{"formula": "CsCl-type CaHg", "case": "In-for-Hg substitution (In(Hg)), 1/16 substitution", "xc": "r²SCAN", "substitutional energy [eV]": 0.05}